Relaxed structures from a DFT study of the reaction O-Si(SiCl3)Cl2* + OH → O-Si(SiCl3)Cl(OH)* + Cl (ligand's substitution by a radical; following O-H* + Si2Cl6 → O-Si(SiCl3)Cl2* + HCl; the grafted Si is bonded to one O of the surface; SiCl3 = trichlorosilyl) on α-cristobalite SiO2(101) with 4.9 single silanols per nm²

They can include metastable forms, forms that only their symmetry keeps from distorting, and reference structures, such as a clean host or a free molecule. Many lattices were held, and may come from another functional. Learned potentials proposed many of the starting structures, and made any amorphous part.

A slab (5 Cl, 16 H, 65 O and 34 Si atoms, net moment 1 μB), relaxed in r2SCAN+rVV10 with the first 40 atoms held:
120
Lattice="12.8567 0 0 -2.0524 12.6918 0 0 0 27.5" pbc="T T F"
H 7.08 2.814 6
H 3.353 5.987 6
H -0.375 9.16 6
H 8.755 12.333 6
H 1.73 0.184 6.474
H 10.859 3.357 6.474
H 7.132 6.53 6.474
H 3.405 9.703 6.474
O 5.86 1.102 7.332
O 2.133 4.275 7.332
O 11.262 7.448 7.332
O 7.535 10.621 7.332
Si 6.589 2.542 7.355
Si 2.862 5.715 7.355
Si -0.866 8.888 7.355
Si 8.264 12.061 7.355
Si 2.254 0.294 7.843
O 9.266 0.518 7.774
Si 11.383 3.467 7.843
O 5.539 3.691 7.774
Si 7.656 6.64 7.843
O 1.812 6.864 7.774
Si 3.929 9.813 7.843
O 10.942 10.037 7.774
O 0 2.816 7.898
O 9.129 5.989 7.898
O 5.402 9.162 7.898
O 1.675 12.335 7.898
Si 5.232 0.017 8.345
O 2.383 1.84 8.29
Si 1.505 3.19 8.345
O 11.512 5.013 8.29
Si 10.634 6.363 8.345
O 7.785 8.186 8.29
Si 6.907 9.536 8.345
O 4.058 11.358 8.29
O 7.806 2.577 8.414
O 4.078 5.75 8.414
O 0.351 8.923 8.414
O 9.48 12.096 8.414
Si 9.109 1.722 8.851
O 10.41 2.678 8.865
Si 5.377 4.892 8.852
O 6.68 5.847 8.865
Si 1.649 8.065 8.855
O 2.953 9.02 8.867
Si 10.778 11.237 8.853
O -0.773 12.191 8.867
O 5.241 0.64 9.832
O 1.536 3.833 9.823
O 10.68 7.011 9.817
O 6.907 10.161 9.836
O 5.182 4.308 10.346
O 10.558 10.665 10.347
O 8.941 1.16 10.357
O 1.44 7.493 10.352
O 0.124 2.138 11.239
O 9.197 5.348 11.199
Si 9.993 6.758 11.248
Si 4.584 0.401 11.283
Si 0.875 3.574 11.266
O 5.457 8.524 11.296
Si 6.264 9.926 11.297
O 1.739 11.68 11.288
O 3.575 1.615 11.623
O -0.168 4.76 11.6
O 8.978 7.969 11.566
O 5.266 11.151 11.648
Si 9.437 1.393 11.882
Si 5.674 4.526 11.874
Si 1.924 7.668 11.889
Si 11.063 10.845 11.876
O 10.899 0.769 12.143
O 7.15 3.914 12.098
O 3.394 7.041 12.094
O -0.325 10.206 12.054
O 5.791 6.091 12.245
O 9.549 2.958 12.261
O 2.046 9.229 12.302
O -1.652 12.405 12.273
O 5.763 0.432 12.39
Si 12.454 1.109 12.384
O 2.034 3.614 12.395
Si 8.687 4.32 12.352
O 11.143 6.757 12.387
Si 4.925 7.449 12.397
O 7.439 9.931 12.409
Si 1.204 10.604 12.381
Si -0.4 5.884 12.747
Si 8.759 9.057 12.749
Si 5.059 12.315 12.747
O 8.377 0.621 12.828
Si 3.355 2.753 12.758
O 4.634 3.739 12.834
O 0.875 6.877 12.835
O 10.023 10.066 12.841
O -0.163 1.796 13.845
O 8.892 5.043 13.802
O 1.378 11.294 13.847
O 5.044 8.06 13.891
H 0.747 1.758 14.176
O 2.998 2.061 14.189
H 9.774 4.949 14.191
O -0.755 5.161 14.163
H 8.696 7.346 14.191
H 5.925 8.227 14.247
O 8.474 8.286 14.15
O 4.851 11.656 14.214
H -0.385 4.284 14.32
H 3.505 1.283 14.449
H 1.897 10.822 14.506
Cl 6.605 2.428 15.141
Si 5.349 11.751 15.751
Cl 9.758 1.763 15.929
Cl 7.006 10.531 15.877
Si 7.812 1.279 16.332
Cl 3.84 10.98 16.884
H 7.734 12.172 17.942
O 6.8 11.904 18.016
Cl 7.354 1.778 18.251

A slab (5 Cl, 16 H, 65 O and 34 Si atoms, net moment 1 μB), relaxed in r2SCAN+rVV10 with the first 40 atoms held:
120
Lattice="12.8567 0 0 -2.0524 12.6918 0 0 0 27.5" pbc="T T F"
H 7.08 2.814 6
H 3.353 5.987 6
H -0.375 9.16 6
H 8.755 12.333 6
H 1.73 0.184 6.474
H 10.859 3.357 6.474
H 7.132 6.53 6.474
H 3.405 9.703 6.474
O 5.86 1.102 7.332
O 2.133 4.275 7.332
O 11.262 7.448 7.332
O 7.535 10.621 7.332
Si 6.589 2.542 7.355
Si 2.862 5.715 7.355
Si -0.866 8.888 7.355
Si 8.264 12.061 7.355
Si 2.254 0.294 7.843
O 9.266 0.518 7.774
Si 11.383 3.467 7.843
O 5.539 3.691 7.774
Si 7.656 6.64 7.843
O 1.812 6.864 7.774
Si 3.929 9.813 7.843
O 10.942 10.037 7.774
O 0 2.816 7.898
O 9.129 5.989 7.898
O 5.402 9.162 7.898
O 1.675 12.335 7.898
Si 5.232 0.017 8.345
O 2.383 1.84 8.29
Si 1.505 3.19 8.345
O 11.512 5.013 8.29
Si 10.634 6.363 8.345
O 7.785 8.186 8.29
Si 6.907 9.536 8.345
O 4.058 11.358 8.29
O 7.806 2.577 8.414
O 4.078 5.75 8.414
O 0.351 8.923 8.414
O 9.48 12.096 8.414
Si 9.109 1.722 8.851
O 10.41 2.678 8.866
Si 5.377 4.892 8.853
O 6.68 5.848 8.866
Si 1.649 8.065 8.855
O 2.953 9.02 8.867
Si 10.778 11.238 8.853
O -0.773 12.191 8.867
O 5.241 0.638 9.834
O 1.535 3.834 9.823
O 10.677 7.01 9.819
O 6.908 10.162 9.837
O 5.183 4.308 10.347
O 10.557 10.665 10.346
O 8.941 1.16 10.357
O 1.443 7.495 10.353
O 0.124 2.139 11.242
O 9.198 5.345 11.203
Si 4.583 0.402 11.285
Si 0.874 3.575 11.266
Si 9.993 6.756 11.25
O 5.458 8.521 11.294
Si 6.264 9.924 11.297
O 1.734 11.684 11.293
O 3.578 1.619 11.624
O -0.169 4.762 11.601
O 8.975 7.965 11.57
O 5.264 11.148 11.648
Si 9.437 1.391 11.882
Si 5.675 4.526 11.876
Si 1.925 7.671 11.89
Si 11.06 10.845 11.875
O 10.898 0.767 12.145
O 7.15 3.912 12.103
O 3.394 7.046 12.101
O -0.328 10.205 12.056
O 5.792 6.09 12.247
O 9.549 2.955 12.264
O 2.045 9.232 12.305
O -1.652 12.405 12.274
O 5.762 0.428 12.393
Si 12.454 1.109 12.386
O 2.034 3.617 12.394
Si 8.687 4.318 12.356
O 11.142 6.758 12.389
Si 4.928 7.448 12.398
O 7.437 9.93 12.41
Si 1.2 10.605 12.384
Si -0.4 5.887 12.748
Si 8.757 9.057 12.75
Si 5.058 12.311 12.747
O 8.377 0.617 12.828
Si 3.354 2.756 12.759
O 4.635 3.74 12.838
O 0.875 6.879 12.836
O 10.02 10.067 12.841
O -0.162 1.793 13.847
O 8.894 5.039 13.806
O 5.058 8.062 13.891
O 1.372 11.294 13.851
H 0.75 1.759 14.174
O 2.992 2.065 14.189
H 9.779 4.948 14.191
O -0.755 5.165 14.165
H 8.702 7.353 14.201
H 5.945 8.208 14.243
O 8.47 8.29 14.153
O 4.855 11.651 14.214
H -0.376 4.293 14.327
H 3.503 1.292 14.455
H 1.878 10.813 14.512
Cl 6.618 2.417 15.154
Si 5.375 11.748 15.743
Cl 9.791 1.765 15.87
Cl 7.031 10.529 15.861
Si 7.856 1.273 16.321
Cl 3.888 10.99 16.911
H 7.843 12.23 17.875
O 6.916 11.95 17.987
Cl 7.438 1.773 18.249

A slab (5 Cl, 16 H, 65 O and 34 Si atoms, net moment 1 μB), relaxed in r2SCAN+rVV10 with the first 40 atoms held:
120
Lattice="12.8567 0 0 -2.0524 12.6918 0 0 0 27.5" pbc="T T F"
H 7.08 2.814 6
H 3.353 5.987 6
H -0.375 9.16 6
H 8.755 12.333 6
H 1.73 0.184 6.474
H 10.859 3.357 6.474
H 7.132 6.53 6.474
H 3.405 9.703 6.474
O 5.86 1.102 7.332
O 2.133 4.275 7.332
O 11.262 7.448 7.332
O 7.535 10.621 7.332
Si 6.589 2.542 7.355
Si 2.862 5.715 7.355
Si -0.866 8.888 7.355
Si 8.264 12.061 7.355
Si 2.254 0.294 7.843
O 9.266 0.518 7.774
Si 11.383 3.467 7.843
O 5.539 3.691 7.774
Si 7.656 6.64 7.843
O 1.812 6.864 7.774
Si 3.929 9.813 7.843
O 10.942 10.037 7.774
O 0 2.816 7.898
O 9.129 5.989 7.898
O 5.402 9.162 7.898
O 1.675 12.335 7.898
Si 5.232 0.017 8.345
O 2.383 1.84 8.29
Si 1.505 3.19 8.345
O 11.512 5.013 8.29
Si 10.634 6.363 8.345
O 7.785 8.186 8.29
Si 6.907 9.536 8.345
O 4.058 11.358 8.29
O 7.806 2.577 8.414
O 4.078 5.75 8.414
O 0.351 8.923 8.414
O 9.48 12.096 8.414
Si 9.11 1.723 8.848
O 10.41 2.678 8.865
Si 5.377 4.892 8.854
O 6.679 5.848 8.866
Si 1.649 8.066 8.857
O 2.954 9.02 8.866
Si 10.776 11.237 8.855
O -0.773 12.189 8.867
O 5.257 0.631 9.839
O 1.532 3.825 9.827
O 10.673 7.017 9.815
O 6.915 10.159 9.834
O 5.181 4.306 10.347
O 10.544 10.668 10.349
O 8.937 1.163 10.353
O 1.447 7.513 10.363
O 0.113 2.134 11.25
O 9.17 5.365 11.187
Si 9.978 6.77 11.243
Si 4.584 0.381 11.281
Si 0.872 3.566 11.272
O 5.449 8.527 11.296
Si 6.265 9.924 11.29
O 1.732 11.664 11.259
O 3.578 1.599 11.615
O -0.164 4.759 11.606
O 8.967 7.98 11.567
O 5.275 11.164 11.615
Si 9.425 1.415 11.876
Si 5.661 4.522 11.881
Si 1.916 7.685 11.906
Si 11.04 10.84 11.881
O -0.342 10.208 12.043
O 7.139 3.915 12.116
O 3.386 7.065 12.125
O 10.876 0.776 12.154
O 9.548 2.982 12.239
O 5.771 6.087 12.249
Si 8.675 4.337 12.344
O 2.026 9.243 12.34
O -1.679 12.4 12.287
O 5.738 0.386 12.419
Si 12.434 1.108 12.394
O 2.035 3.597 12.398
O 11.13 6.753 12.38
Si 4.925 7.456 12.406
O 7.428 9.937 12.407
Si 1.181 10.617 12.372
Si -0.411 5.887 12.745
Si 5.071 12.309 12.727
O 8.335 0.676 12.816
Si 3.352 2.728 12.757
O 4.625 3.725 12.838
O 0.861 6.884 12.839
Si 8.738 9.056 12.765
O 10.016 10.05 12.852
O 8.887 5.062 13.793
O 1.323 11.368 13.813
O -0.19 1.797 13.855
O 5.076 8.071 13.896
O 8.417 8.258 14.143
H 0.713 1.744 14.202
O 3.013 2.01 14.179
H 9.782 4.998 14.16
O -0.775 5.169 14.162
H 8.636 7.316 14.167
H 5.968 8.247 14.223
O 4.958 11.602 14.185
H 3.397 1.138 14.335
H -0.4 4.296 14.326
H 1.827 10.942 14.513
Cl 6.426 2.585 15.444
Cl 8.281 11.343 15.443
Cl 9.68 2.074 15.652
Si 5.145 11.903 15.747
Si 7.867 1.399 16.262
O 6.05 10.662 16.351
Cl 3.287 11.759 16.631
H 6.36 10.717 17.262
Cl 7.804 1.513 18.305

A slab (5 Cl, 16 H, 65 O and 34 Si atoms, net moment 1 μB), relaxed in r2SCAN+rVV10 with the first 40 atoms held:
120
Lattice="12.8567 0 0 -2.0524 12.6918 0 0 0 27.5" pbc="T T F"
H 7.08 2.814 6
H 3.353 5.987 6
H -0.375 9.16 6
H 8.755 12.333 6
H 1.73 0.184 6.474
H 10.859 3.357 6.474
H 7.132 6.53 6.474
H 3.405 9.703 6.474
O 5.86 1.102 7.332
O 2.133 4.275 7.332
O 11.262 7.448 7.332
O 7.535 10.621 7.332
Si 6.589 2.542 7.355
Si 2.862 5.715 7.355
Si -0.866 8.888 7.355
Si 8.264 12.061 7.355
Si 2.254 0.294 7.843
O 9.266 0.518 7.774
Si 11.383 3.467 7.843
O 5.539 3.691 7.774
Si 7.656 6.64 7.843
O 1.812 6.864 7.774
Si 3.929 9.813 7.843
O 10.942 10.037 7.774
O 0 2.816 7.898
O 9.129 5.989 7.898
O 5.402 9.162 7.898
O 1.675 12.335 7.898
Si 5.232 0.017 8.345
O 2.383 1.84 8.29
Si 1.505 3.19 8.345
O 11.512 5.013 8.29
Si 10.634 6.363 8.345
O 7.785 8.186 8.29
Si 6.907 9.536 8.345
O 4.058 11.358 8.29
O 7.806 2.577 8.414
O 4.078 5.75 8.414
O 0.351 8.923 8.414
O 9.48 12.096 8.414
Si 9.11 1.722 8.849
O 10.409 2.678 8.866
Si 5.378 4.892 8.855
O 6.679 5.85 8.867
Si 1.647 8.065 8.852
O 2.955 9.017 8.87
Si 10.776 11.237 8.853
O -0.771 12.186 8.868
O 5.264 0.62 9.846
O 1.548 3.841 9.819
O 10.676 7.023 9.814
O 6.914 10.152 9.839
O 8.938 1.146 10.347
O 1.421 7.491 10.347
O 10.526 10.673 10.344
O 5.191 4.317 10.356
O 0.159 2.105 11.198
O 9.176 5.36 11.167
Si 9.988 6.76 11.242
Si 4.615 0.372 11.303
Si 0.891 3.55 11.259
O 5.457 8.536 11.326
Si 6.28 9.933 11.303
O 1.766 11.655 11.293
O 3.609 1.591 11.636
O -0.167 4.721 11.604
O 8.977 7.965 11.587
O 5.297 11.17 11.644
Si 9.449 1.406 11.863
Si 5.675 4.52 11.89
Si 1.897 7.655 11.883
Si 11.057 10.835 11.867
O -0.33 10.187 11.985
O 10.911 0.784 12.115
O 7.154 3.922 12.127
O 3.375 7.034 12.074
O 9.565 2.978 12.202
Si 8.698 4.332 12.331
O 5.777 6.089 12.272
O 2.027 9.208 12.321
O -1.654 12.39 12.287
O 5.775 0.392 12.438
Si 12.47 1.106 12.364
O 2.053 3.591 12.385
O 11.142 6.73 12.376
Si 4.901 7.437 12.381
O 7.449 9.937 12.416
Si 1.183 10.591 12.375
Si -0.409 5.849 12.743
O 8.387 0.662 12.828
Si 3.368 2.729 12.766
O 4.641 3.726 12.848
O 0.867 6.844 12.833
Si 8.761 9.057 12.768
O 10.041 10.044 12.847
Si 5.105 12.314 12.769
O -0.136 1.843 13.797
O 8.935 5.054 13.775
O 1.301 11.263 13.844
O 4.973 8.051 13.899
H 9.838 4.992 14.126
H 0.764 1.777 14.152
O 3.002 2.035 14.192
O -0.778 5.126 14.155
O 8.436 8.304 14.17
O 5.026 11.627 14.227
H -0.456 4.226 14.293
H 8.72 7.384 14.255
H 5.852 8.156 14.291
H 3.455 1.218 14.431
H 1.801 10.73 14.489
H 3.637 9.088 14.761
O 3.272 9.865 15.231
Cl 8.893 11.97 15.26
Cl 9.841 2.427 15.59
Si 4.4 10.986 15.553
Si 9.591 0.486 16.196
Cl 5.913 10.141 16.612
Cl 3.488 12.431 16.637
Cl 9.867 0.389 18.218

A slab (5 Cl, 16 H, 65 O and 34 Si atoms, net moment 1 μB), relaxed in r2SCAN+rVV10 with the first 40 atoms held:
120
Lattice="12.8567 0 0 -2.0524 12.6918 0 0 0 27.5" pbc="T T F"
H 7.08 2.814 6
H 3.353 5.987 6
H -0.375 9.16 6
H 8.755 12.333 6
H 1.73 0.184 6.474
H 10.859 3.357 6.474
H 7.132 6.53 6.474
H 3.405 9.703 6.474
O 5.86 1.102 7.332
O 2.133 4.275 7.332
O 11.262 7.448 7.332
O 7.535 10.621 7.332
Si 6.589 2.542 7.355
Si 2.862 5.715 7.355
Si -0.866 8.888 7.355
Si 8.264 12.061 7.355
Si 2.254 0.294 7.843
O 9.266 0.518 7.774
Si 11.383 3.467 7.843
O 5.539 3.691 7.774
Si 7.656 6.64 7.843
O 1.812 6.864 7.774
Si 3.929 9.813 7.843
O 10.942 10.037 7.774
O 0 2.816 7.898
O 9.129 5.989 7.898
O 5.402 9.162 7.898
O 1.675 12.335 7.898
Si 5.232 0.017 8.345
O 2.383 1.84 8.29
Si 1.505 3.19 8.345
O 11.512 5.013 8.29
Si 10.634 6.363 8.345
O 7.785 8.186 8.29
Si 6.907 9.536 8.345
O 4.058 11.358 8.29
O 7.806 2.577 8.414
O 4.078 5.75 8.414
O 0.351 8.923 8.414
O 9.48 12.096 8.414
Si 1.646 8.064 8.849
Si 10.778 11.238 8.848
Si 9.109 1.72 8.852
O 10.41 2.677 8.866
Si 5.377 4.893 8.851
O 6.68 5.848 8.867
O 2.953 9.017 8.869
O -0.771 12.19 8.867
O 5.266 0.632 9.841
O 1.558 3.839 9.819
O 10.663 7.02 9.818
O 6.911 10.151 9.842
O 5.18 4.305 10.344
O 1.407 7.479 10.336
O 10.552 10.663 10.337
O 8.95 1.139 10.354
O 0.158 2.116 11.201
O 9.233 5.343 11.212
Si 4.633 0.377 11.3
Si 0.906 3.551 11.26
Si 10.019 6.758 11.273
O 5.485 8.511 11.327
Si 6.312 9.903 11.32
O 1.814 11.644 11.293
O -0.142 4.724 11.612
O 9.009 7.957 11.649
O 3.613 1.575 11.655
O 5.311 11.123 11.697
Si -1.745 10.84 11.845
Si 9.474 1.378 11.87
Si 5.706 4.5 11.863
Si 1.944 7.621 11.853
O 7.18 3.876 12.048
O 3.417 6.981 11.976
O -0.279 10.174 11.959
O 10.937 0.746 12.116
O 9.588 2.944 12.224
O -1.585 12.399 12.241
Si 8.71 4.298 12.34
O 5.826 6.061 12.256
O 2.089 9.176 12.292
Si 1.239 10.554 12.346
O 5.809 0.41 12.418
Si 12.496 1.089 12.35
O 2.068 3.579 12.387
O 11.2 6.742 12.377
Si 4.931 7.397 12.371
O 7.494 9.918 12.416
O 8.419 0.619 12.842
Si 3.391 2.734 12.769
O 4.674 3.714 12.834
Si -0.363 5.854 12.753
O 0.929 6.832 12.837
Si 8.832 9.085 12.807
O 10.096 10.091 12.845
Si 5.113 12.305 12.773
O -0.117 1.789 13.804
O 8.845 4.975 13.807
O 1.378 11.21 13.828
O 5.079 7.916 13.898
H 0.787 1.733 14.149
O 3.033 2.076 14.215
O -0.704 5.14 14.175
H 9.737 5.091 14.163
H 4.477 8.597 14.231
H -0.42 4.224 14.285
O 8.723 8.444 14.284
O 4.939 11.653 14.254
H 8.07 7.752 14.426
H 1.743 10.628 14.506
H 3.605 1.379 14.555
Cl 6.807 2.826 15.278
O 3.494 9.797 15.352
Cl 10.086 2.111 15.573
Si 4.364 11.164 15.647
H 3.288 9.244 16.114
Si 8.2 1.666 16.214
Cl 3.104 12.526 16.482
Cl 5.839 10.736 16.958
Cl 8.091 1.945 18.237

A slab (5 Cl, 16 H, 65 O and 34 Si atoms, net moment 1 μB), relaxed in r2SCAN+rVV10 with the first 40 atoms held:
120
Lattice="12.8567 0 0 -2.0524 12.6918 0 0 0 27.5" pbc="T T F"
H 7.08 2.814 6
H 3.353 5.987 6
H -0.375 9.16 6
H 8.755 12.333 6
H 1.73 0.184 6.474
H 10.859 3.357 6.474
H 7.132 6.53 6.474
H 3.405 9.703 6.474
O 5.86 1.102 7.332
O 2.133 4.275 7.332
O 11.262 7.448 7.332
O 7.535 10.621 7.332
Si 6.589 2.542 7.355
Si 2.862 5.715 7.355
Si -0.866 8.888 7.355
Si 8.264 12.061 7.355
Si 2.254 0.294 7.843
O 9.266 0.518 7.774
Si 11.383 3.467 7.843
O 5.539 3.691 7.774
Si 7.656 6.64 7.843
O 1.812 6.864 7.774
Si 3.929 9.813 7.843
O 10.942 10.037 7.774
O 0 2.816 7.898
O 9.129 5.989 7.898
O 5.402 9.162 7.898
O 1.675 12.335 7.898
Si 5.232 0.017 8.345
O 2.383 1.84 8.29
Si 1.505 3.19 8.345
O 11.512 5.013 8.29
Si 10.634 6.363 8.345
O 7.785 8.186 8.29
Si 6.907 9.536 8.345
O 4.058 11.358 8.29
O 7.806 2.577 8.414
O 4.078 5.75 8.414
O 0.351 8.923 8.414
O 9.48 12.096 8.414
Si 5.372 4.89 8.846
Si 1.645 8.065 8.847
Si 9.11 1.725 8.851
O 10.412 2.678 8.864
O 6.676 5.846 8.869
O 2.956 9.015 8.869
Si 10.778 11.238 8.852
O -0.771 12.189 8.867
O 5.279 0.618 9.846
O 1.558 3.837 9.819
O 10.692 7.008 9.821
O 6.913 10.121 9.856
O 5.133 4.278 10.32
O 1.401 7.492 10.335
O 10.555 10.671 10.346
O 8.946 1.185 10.364
O 0.188 2.095 11.211
O 9.198 5.354 11.176
Si 4.656 0.353 11.309
Si 0.918 3.54 11.264
Si 10.037 6.74 11.268
Si 6.331 9.918 11.348
O 1.838 11.619 11.3
O 5.496 8.529 11.419
O -0.141 4.699 11.621
O 9.038 7.955 11.62
O 3.619 1.543 11.65
O 5.351 11.155 11.697
Si 5.685 4.452 11.828
Si 9.466 1.42 11.882
O 7.165 3.829 11.949
Si 1.927 7.625 11.855
Si 11.101 10.835 11.862
O 3.4 6.963 11.954
O -0.285 10.176 11.979
O 10.929 0.779 12.102
O 5.8 6.017 12.217
O 9.578 2.982 12.292
Si 8.666 4.319 12.3
O 2.073 9.171 12.318
O -1.613 12.391 12.279
O 5.812 0.384 12.443
Si 12.486 1.093 12.363
O 2.09 3.569 12.38
O 11.194 6.685 12.394
Si 4.913 7.356 12.352
O 7.515 9.915 12.444
Si 1.237 10.555 12.359
O 8.412 0.67 12.842
Si 3.393 2.696 12.765
O 4.683 3.673 12.833
Si -0.349 5.82 12.778
O 0.917 6.835 12.831
Si 8.84 9.044 12.807
Si 5.138 12.313 12.805
O 10.095 10.066 12.86
O 8.756 5.13 13.708
O -0.166 1.808 13.817
O 1.376 11.278 13.814
O 4.981 7.884 13.901
H 0.732 1.783 14.178
O 3.036 2.028 14.206
H -0.519 4.147 14.235
O -0.538 5.112 14.219
H 8.69 7.345 14.232
O 8.639 8.31 14.229
O 5.011 11.66 14.279
H 3.511 1.226 14.451
H 9.057 4.645 14.49
H 4.615 7.288 14.563
H 1.275 10.736 14.6
H 5.706 9.028 15.017
Cl 6.791 2.769 15.317
Si 5.796 11.178 15.604
Cl 7.714 11.879 15.554
O 5.764 9.595 15.81
Cl 10.024 3.25 16.002
Si 8.326 2.2 16.558
Cl 4.857 11.995 17.221
Cl 7.884 2.719 18.481

A slab (4 Cl, 16 H, 65 O and 34 Si atoms), relaxed in r2SCAN+rVV10 with the first 40 atoms held:
119
Lattice="12.8567 0 0 -2.0524 12.6918 0 0 0 27.5" pbc="T T F"
H 7.08 2.814 6
H 3.353 5.987 6
H -0.375 9.16 6
H 8.755 12.333 6
H 1.73 0.184 6.474
H 10.859 3.357 6.474
H 7.132 6.53 6.474
H 3.405 9.703 6.474
O 5.86 1.102 7.332
O 2.133 4.275 7.332
O 11.262 7.448 7.332
O 7.535 10.621 7.332
Si 6.589 2.542 7.355
Si 2.862 5.715 7.355
Si -0.866 8.888 7.355
Si 8.264 12.061 7.355
Si 2.254 0.294 7.843
O 9.266 0.518 7.774
Si 11.383 3.467 7.843
O 5.539 3.691 7.774
Si 7.656 6.64 7.843
O 1.812 6.864 7.774
Si 3.929 9.813 7.843
O 10.942 10.037 7.774
O 0 2.816 7.898
O 9.129 5.989 7.898
O 5.402 9.162 7.898
O 1.675 12.335 7.898
Si 5.232 0.017 8.345
O 2.383 1.84 8.29
Si 1.505 3.19 8.345
O 11.512 5.013 8.29
Si 10.634 6.363 8.345
O 7.785 8.186 8.29
Si 6.907 9.536 8.345
O 4.058 11.358 8.29
O 7.806 2.577 8.414
O 4.078 5.75 8.414
O 0.351 8.923 8.414
O 9.48 12.096 8.414
Si 9.11 1.722 8.848
O 10.409 2.678 8.864
Si 5.379 4.893 8.854
O 6.679 5.85 8.865
Si 1.647 8.065 8.85
O 2.955 9.016 8.869
Si 10.777 11.237 8.853
O -0.773 12.189 8.867
O 5.251 0.627 9.841
O 1.544 3.835 9.822
O 10.677 7.02 9.815
O 6.912 10.149 9.84
O 8.944 1.151 10.348
O 1.419 7.483 10.34
O 10.542 10.665 10.343
O 5.197 4.323 10.357
O 0.151 2.125 11.235
O 9.191 5.365 11.196
Si 9.997 6.769 11.249
Si 4.609 0.391 11.302
Si 0.893 3.563 11.269
O 5.461 8.545 11.344
Si 6.283 9.944 11.309
O 1.763 11.673 11.313
O 3.601 1.609 11.634
O -0.157 4.743 11.608
O 8.987 7.979 11.585
O 5.299 11.183 11.638
Si 9.456 1.4 11.865
Si 5.688 4.525 11.89
Si 1.914 7.657 11.869
Si 11.074 10.835 11.864
O 3.389 7.024 12.044
O -0.315 10.182 11.993
O 10.914 0.763 12.117
O 7.166 3.922 12.122
O 9.581 2.97 12.219
Si 8.71 4.323 12.347
O 5.795 6.094 12.279
O 2.058 9.212 12.289
O -1.632 12.394 12.267
O 5.782 0.428 12.42
Si 12.47 1.095 12.374
O 2.055 3.607 12.394
O 11.153 6.751 12.38
Si 4.906 7.435 12.384
O 7.46 9.954 12.415
Si 1.201 10.585 12.381
Si -0.395 5.874 12.745
O 8.389 0.667 12.826
Si 3.372 2.744 12.77
O 4.65 3.736 12.847
O 0.884 6.863 12.833
Si 8.771 9.073 12.766
O 10.049 10.064 12.849
Si 5.099 12.332 12.758
O -0.165 1.782 13.836
O 8.935 5.02 13.805
O 4.953 8.034 13.909
O 1.333 11.223 13.863
H 0.734 1.723 14.193
O 3.01 2.062 14.202
H 9.837 4.967 14.156
O -0.762 5.161 14.162
O 8.458 8.318 14.168
O 4.981 11.645 14.209
H -0.388 4.288 14.331
H 8.756 7.405 14.262
H 5.801 8.012 14.375
H 3.525 1.302 14.498
H 1.809 10.678 14.514
H 3.741 9.105 14.862
O 3.346 9.857 15.35
Si 4.374 11.101 15.593
Cl 7.904 11.323 16.091
Cl 3.261 12.561 16.488
Cl 6.4 8.48 16.929
Si 6.221 10.523 16.909
Cl 6.03 11.16 18.831

A slab (4 Cl, 16 H, 65 O and 34 Si atoms), relaxed in r2SCAN+rVV10 with the first 40 atoms held:
119
Lattice="12.8567 0 0 -2.0524 12.6918 0 0 0 27.5" pbc="T T F"
H 7.08 2.814 6
H 3.353 5.987 6
H -0.375 9.16 6
H 8.755 12.333 6
H 1.73 0.184 6.474
H 10.859 3.357 6.474
H 7.132 6.53 6.474
H 3.405 9.703 6.474
O 5.86 1.102 7.332
O 2.133 4.275 7.332
O 11.262 7.448 7.332
O 7.535 10.621 7.332
Si 6.589 2.542 7.355
Si 2.862 5.715 7.355
Si -0.866 8.888 7.355
Si 8.264 12.061 7.355
Si 2.254 0.294 7.843
O 9.266 0.518 7.774
Si 11.383 3.467 7.843
O 5.539 3.691 7.774
Si 7.656 6.64 7.843
O 1.812 6.864 7.774
Si 3.929 9.813 7.843
O 10.942 10.037 7.774
O 0 2.816 7.898
O 9.129 5.989 7.898
O 5.402 9.162 7.898
O 1.675 12.335 7.898
Si 5.232 0.017 8.345
O 2.383 1.84 8.29
Si 1.505 3.19 8.345
O 11.512 5.013 8.29
Si 10.634 6.363 8.345
O 7.785 8.186 8.29
Si 6.907 9.536 8.345
O 4.058 11.358 8.29
O 7.806 2.577 8.414
O 4.078 5.75 8.414
O 0.351 8.923 8.414
O 9.48 12.096 8.414
Si 9.11 1.722 8.847
O 10.41 2.679 8.864
Si 5.378 4.893 8.855
O 6.679 5.85 8.865
Si 1.647 8.065 8.85
O 2.955 9.016 8.869
Si 10.777 11.237 8.853
O -0.773 12.189 8.867
O 5.254 0.625 9.842
O 1.544 3.835 9.823
O 10.677 7.018 9.815
O 6.912 10.148 9.841
O 8.945 1.151 10.347
O 1.414 7.486 10.34
O 10.54 10.667 10.344
O 5.197 4.323 10.358
O 0.147 2.123 11.23
O 9.188 5.364 11.194
Si 9.996 6.768 11.248
Si 4.608 0.385 11.301
Si 0.891 3.561 11.267
O 5.46 8.542 11.34
Si 6.282 9.94 11.309
O 1.763 11.667 11.305
O 3.6 1.603 11.632
O -0.158 4.742 11.606
O 8.988 7.979 11.583
O 5.298 11.178 11.642
Si 9.455 1.401 11.864
Si 5.685 4.523 11.891
Si 1.909 7.656 11.869
Si 11.072 10.837 11.865
O 3.384 7.022 12.037
O -0.318 10.182 11.994
O 10.912 0.763 12.121
O 7.164 3.922 12.125
O 9.58 2.971 12.217
Si 8.709 4.324 12.346
O 5.788 6.092 12.282
O 2.052 9.209 12.295
O -1.633 12.395 12.268
O 5.777 0.419 12.423
Si 12.468 1.097 12.374
O 2.053 3.601 12.394
O 11.151 6.748 12.381
Si 4.899 7.434 12.381
O 7.457 9.947 12.418
Si 1.198 10.585 12.378
Si -0.397 5.871 12.745
O 8.385 0.668 12.822
Si 3.37 2.738 12.768
O 4.647 3.73 12.845
O 0.881 6.86 12.833
Si 8.772 9.07 12.766
O 10.045 10.067 12.849
Si 5.099 12.329 12.761
O -0.163 1.789 13.833
O 8.936 5.02 13.805
O 4.938 8.037 13.905
O 1.331 11.231 13.857
H 0.736 1.73 14.188
O 3.008 2.051 14.198
H 9.839 4.967 14.152
O -0.764 5.156 14.162
O 8.469 8.314 14.169
O 4.992 11.647 14.216
H -0.391 4.281 14.328
H 8.754 7.396 14.255
H 5.782 8.009 14.378
H 3.508 1.274 14.478
H 1.814 10.693 14.509
H 3.724 9.124 14.859
O 3.334 9.877 15.35
Si 4.374 11.11 15.598
Cl 7.899 11.326 16.175
Cl 3.28 12.586 16.49
Cl 6.385 8.457 16.901
Si 6.199 10.5 16.93
Cl 5.965 11.079 18.864
